Computed values

Task: estimate the optB88-vdW result for Co substituting for Cu in L10 AuCu (P4/mmm) (1 in 16) (remark: doubtful: it includes the strain energy of another functional's geometry).
Answer: substitution energy 0.9 eV

Q: What does r2SCAN+rVV10 give for a substitutional Pd impurity at the Rh site in cubic ScRhTe (scandium rhodium telluride) (No. 216) (1 in 8)?
A: The substitution energy is 1.1 eV.

Q: What does PET-MAD-S 1.6 (machine-learned potential) give for a substitutional Nb impurity at the Ta site (11-fold site) in triclinic Ta5Cu4Ge4 (tantalum copper germanide) (No. 2) (1 in 10)?
A: The substitution energy is -0.3 eV.

Q: What does r2SCAN+rVV10 give for a substitutional Cd impurity at the Mg site in trigonal SrMgAl4 intermetallic (No. 164) (1 in 9) (remark: doubtful)?
A: The substitution energy is 0.5 eV.

Task: estimate the DFT (r2SCAN) result for a substitutional K impurity at the Hf site in hafnon (HfO4Si) (1 in 8) (remark: doubtful: it includes the strain energy of another functional's geometry).
Answer: substitution energy 15.8 eV

Task: estimate the DFT (PBEsol) result for a substitutional Sc impurity at the Ti site in monoclinic UTi2O6 (uranium titanium oxide) (No. 12) (1 in 8).
Answer: substitution energy -1.3 eV

Q: What does r2SCAN+rVV10 give for Cd substituting for Ga in GaS (R-3m) (1 in 14) (remark: doubtful: it includes the strain energy of another functional's geometry)?
A: The substitution energy is 1.3 eV.

Task: estimate the DFT (PBEsol) result for a substitutional Sn impurity at the Ga site in rhombohedral Sc4Pd2AuGa intermetallic (No. 166) (1 in 4).
Answer: substitution energy 0.0 eV

Task: estimate the rev-vdW-DF2 result for a substitutional Se impurity at the Bi site (12-fold site) in tetragonal Ba5Bi2O2 (barium bismuth oxide) (No. 123) (1 in 8) (remark: doubtful: it includes the strain energy of another functional's geometry).
Answer: substitution energy -0.7 eV

Task: estimate the r2SCAN+SOC result for a substitutional Y impurity at the La site in hexagonal LaNi2Al3 intermetallic (No. 191) (1 in 9).
Answer: substitution energy -0.3 eV

Q: What does rVV10 give for a substitutional vanadium impurity at the Bi site (3-fold site) in laitakarite (Bi4Se3) (1 in 16) (remark: doubtful)?
A: The substitution energy is 2.2 eV.

Q: What does SOGGA11 give for a substitutional Zn impurity at the Cu site in tetragonal Rb2Cu2TiS4 (rubidium copper titanium sulfide) (No. 132) (1 in 8) (remark: doubtful: it includes the strain energy of another functional's geometry)?
A: The substitution energy is 0.8 eV.

Task: estimate the hybrid DFT (HSE06) result for a substitutional Cl impurity at the Br site (4-fold site) in orthorhombic TlSnBr3 (thallium tin bromide) (No. 63) (1 in 18) (remark: doubtful: it includes the strain energy of another functional's geometry).
Answer: substitution energy -0.3 eV

Task: estimate the DFT (r2SCAN) result for a substitutional Cd impurity at the Sb site (site 2 of 3) in orthorhombic Ba2Rh3PdSb4 (barium rhodium palladium antimonide) (No. 21) (1 in 12).
Answer: substitution energy 1.0 eV

Q: What does DFT-LDA give for Cl substituting for O in K2SO3 (P-3m1) (1 in 18) (remark: doubtful: it includes the strain energy of another functional's geometry)?
A: The substitution energy is 2.2 eV.

Task: estimate the DFT (r2SCAN) result for a substitutional S impurity at the O site in tetragonal ClNa3O4W (No. 129) (1 in 16) (remark: doubtful: the cell isn't fully relaxed).
Answer: substitution energy 2.7 eV

Q: What does hybrid DFT (HSE06) give for S substituting for Br (2-fold site) in Ag2PbBr4 (C2/m) (1 in 16) (remark: doubtful: it includes the strain energy of another functional's geometry)?
A: The substitution energy is 2.1 eV.

Task: estimate the hybrid DFT (HSE06) result for Ge substituting for Sb (site 2 of 4) in In4AlAsSb4 (Imm2) (1 in 12).
Answer: substitution energy 1.1 eV

Q: What does AM05 give for a substitutional Li impurity at the Mg site in orthorhombic MgPt3O6 (magnesium platinum oxide) (No. 65) (1 in 4) (remark: doubtful: it includes the strain energy of another functional's geometry)?
A: The substitution energy is 2.1 eV.

Q: What does r2SCAN+rVV10 give for a substitutional Sb impurity at the Te site (site 6 of 7) in trigonal Mo3SeTe7V (No. 156) (1 in 21)?
A: The substitution energy is 1.2 eV.

Task: estimate the r2SCAN+rVV10 result for a substitutional Cu impurity at the Co site in hexagonal Zr5CoPb3 intermetallic (No. 193) (1 in 4).
Answer: substitution energy -0.1 eV

Q: What does PET-OMat-S (machine-learned potential) give for a substitutional Fe impurity at the Ni site in tetragonal Ru3NiAl4 intermetallic (No. 139) (1 in 4)?
A: The substitution energy is 1.0 eV.

Q: What does optB86b-vdW give for a substitutional Hf impurity at the Zr site (8-fold site) in hexagonal ZrNiCuAl intermetallic (No. 187) (1 in 8) (remark: doubtful: it includes the strain energy of another functional's geometry)?
A: The substitution energy is 0.1 eV.

Task: estimate the rVV10 result for a substitutional I impurity at the S site (site 1 of 3) in trigonal MoSTe (No. 156) (1 in 12).
Answer: substitution energy 1.4 eV